{"formula": "K2CuF4", "sg": "Cmce", "case": "(001) surface, ending in F over K2CuF2", "xc": "DFT (r2SCAN)", "change in distance of the outermost F atoms from the slab midplane on relaxation [Å]": -0.17}
{"formula": "tetragonal Cu2InAlTe4", "sg": "I-42m", "case": "substitutional silicon on the aluminum site (Si_Al)", "xc": "hybrid DFT (HSE06)", "(0/1+) CTL above the VBM [eV]": 1.17, "(0/1+) CTL below the CBM [eV]": 0.02}